Crystal, Symmetry, Functional, K_0 [GPa]
GaSrN, "P4/nmm, tetragonal", GGA-PBEsol, 68